Calculations on Co at the Σ9 (221)[1-10] symmetric tilt grain boundary in fcc Cu (on Cu sites, solute coverage 2.61 atoms/nm²) with r²SCAN + Landauer transport (remark: this method missed its lab check on pure metals' clean boundaries; the solute hardly binds there; the solute's site lies off the boundary plane; the functionals differ widely on the added resistance; what a magnetic solute adds depends strongly on the functional; may not be converged) yield a RA_↑ of 0.514 fΩ m² and a spin-down resistance-area product of 0.713 fΩ m².